DFT results

When the (111) face of Co-Nb-Ga compound Co₂NbGa in Fm-3m, #225 (terminated by half a plane of Ga, with Co beneath) is calculated with r2SCAN meta-GGA, the work function Φ is 4.76 eV. When the La-Sc pair (LaHf–ScHf) in HfZrO₄ (hafnium zirconium oxide) in Pc, #7 (ordered alloy) is calculated with r2SCAN meta-GGA (remark: the host may rearrange around La_Hf–Sc_Hf(+2); the host may rearrange around La_Hf–Sc_Hf(+1)), the (+2/+1) thermodynamic transition level above the valence band edge is -0.16 eV. We ran HSE06 hybrid DFT on the random-alloy phase of CuRh₀.₇₆₇Al₀.₂₃₃O₂ in R-3m, #166 and found that its calculated band-gap energy is 2.55 eV. We ran r2SCAN+rVV10 with HSE06 band edges on a native O interstitial (Oᵢ) in alpha-V₂O₅ in Pmmn, #59 (at the chemical potential limit most favorable to the defect) (remark: further charges may be stable) and found that its defect formation energy ΔHD,q (q = 0, EF = EV) is 1.85 eV and its defect formation energy ΔHD,q (q = -2, EF = EV) is 7.11 eV. We ran r2SCAN+rVV10 on a hole trapped by its own lattice distortion in tetradymite-type Sb₂Te₂Se in R-3m, #166 (remark: no self-trapped carrier was found) and found that its EST is 0.00 eV. When the (111) face of spinel-type Fe₂AlO₄ (terminated by half a plane of Fe, with 4 O beneath) is calculated with r2SCAN meta-GGA, the surface energy σ is 1.76 J/m². We ran r2SCAN meta-GGA on the (10-10) face of Zr-Co-Cu-Al compound Zr₃Co₂CuAl₃ in P-62m, #189 (terminated by half a plane of ZrCuAl, with Al beneath) and found that its work function Φ is 4.12 eV. We ran r2SCAN with HSE06 band edges on Si-site P (PSi) in K2NiF4-type Ca₂SiO₄ in I4/mmm, #139 (at the chemical potential limit most favorable to the defect) (remark: further charges may be stable) and found that its defect formation energy ΔHD,q (q = +1, EF = EV) is -1.03 eV and its defect formation energy ΔHD,q (q = -1, EF = EV) is 8.85 eV. When the (0001) face of La-Mg-Al compound LaMg₂Al₉ in R-3m, #166 (terminated by half a plane of Al, with Mg beneath) is calculated with r2SCAN meta-GGA, the out-of-plane displacement of outer aluminum atoms (positive away from the slab centre) is -0.01 Å. We ran r2SCAN+rVV10 with HSE06 band edges on Ti on Nb's site in Ag3NbS4 in P-43m (in the growth that favours it most) (remark: further charges may be stable) and found that its defect formation energy E^f for a mid-gap Fermi level is 0.07 eV. We ran HSE06 hybrid DFT on the (021) face of CdC₁₀N₂H₈I₂ in Cmmm, #65 (terminated by 4 H, with C₄I beneath, from the bulk band edges) and found that its ionization potential (IP) is 6.28 eV. We ran r2SCAN+rVV10 on the (100) surface of Ca6ZrSe8 in Fm-3m (ending in Ca2ZrSe4 over Se, from the bulk band edges) and found that its E_vac − E_CBM is 3.46 eV. We ran r2SCAN with HSE06 band edges on Zn-site Al (AlZn) in kesterite-type Ag₂ZnGeS₄ (at the chemical potential limit most favorable to the defect) (remark: further charges may be stable) and found that its defect formation energy E^f for a mid-gap Fermi level is 0.19 eV. We ran HSE06 hybrid DFT on the random-alloy phase of GaSe₀.₇₅Te₀.₂₅ in P6₃/mmc, #194 and found that its Ec(K) − E_VBM is 2.00 eV. We ran HSE06 hybrid DFT on the Li-F pair (Li_Ga–Fᵢ) in wurtzite GaN in P6₃mc, #186 (remark: Li_Ga–F_i(+1) can rearrange into a lower defect; Li_Ga–F_i can rearrange into a lower defect; F_i can rearrange into a lower defect) and found that its pairing energy for Li_Ga⁰ + Fᵢ⁺¹ -> (Li_Ga-Fᵢ)⁺¹ (energy cost of separating the pair) is 2.17 eV. We ran r2SCAN with HSE06 band edges on Li on Sr's site in SrCa(CO3)2 in Pmc21 (remark: further charges may be stable) and found that its unpaired electron count at charge 0 is 1 and its unpaired electron count at charge -1 is 0.00. We ran r2SCAN with HSE06 band edges on Na-site Mg (MgNa) in NaBa₄Sb₃O₁₂ in Im-3m, #229 (remark: further charges may be stable) and found that its (+1/0) thermodynamic transition level above the valence band edge is 3.57 eV and its donor ionization energy (+1/0) is 0.01 eV. When Se-site N (NSe) in K₃NbSe₄ (potassium niobium selenide) in Pnma, #62 (4c site at fractional coordinates (0.19, 0.25, 0.76), growth optimized for forming this defect) is calculated with r2SCAN+rVV10 with HSE06 band edges (remark: further charges may be stable), the defect formation energy E^f for a mid-gap Fermi level is 1.73 eV. We ran CCSD(T) embedded in RPA+ on interstitial H (Hᵢ) diffusion in LaAlO₃ (lanthanum aluminum oxide) (rhombohedral, q=-1) (remark: this method missed its lab check) and found that its migration energy within the (0 0 1) plane is 1.17 eV. We ran r2SCAN meta-GGA on TeOF2 in P21 and found that its shortest Te–O distance is 1.92 Å and its shortest Te–F distance is 1.93 Å. When a dilute Rh solute in GaTi3N2 in P63/mmc is calculated with r2SCAN meta-GGA (remark: it replaces Ga; with a chemical potential of -0.75 eV for the replaced atom), the solution energy referenced to the solute's elemental chemical potential is -0.43 eV. We ran r2SCAN+rVV10 with HSE06 band edges on a vacant Te site (VTe) in MgCdTe₂ (magnesium cadmium telluride) in Cm, #8 (position 2a, x/a = 0.31, y/b = 0, z/c = 0.44) and found that its ZPL (h⁺ capture at q = +1) is 1.52 eV, its Franck–Condon relaxation energy on hole trapping by the +1 charge state is 1.22 eV, its average phonon energy ⟨ħω⟩ for hole trapping at a defect of charge +1 is 12 meV, its lower bound on the electron–phonon coupling strength (Huang–Rhys S) for hole capture at defect charge +1 is 105.3 and its classical hole capture barrier (q = +1) is 0.02 eV. When the (010) face of wurtzite-stannite Cu₂MnGeS₄ (terminated by 2 S, with 2 Cu beneath) is calculated with r2SCAN meta-GGA, the local magnetic moment of the topmost Mn atoms is 4.16 μ_B. When a vacant Zn site (VZn) in Zn₂TaN₃ (zinc tantalum nitride) in Cmc2₁, #36 (chemical potentials set by the host's decomposition products) is calculated with r2SCAN with HSE06 band edges, the defect formation energy E^f for a mid-gap Fermi level is 3.66 eV.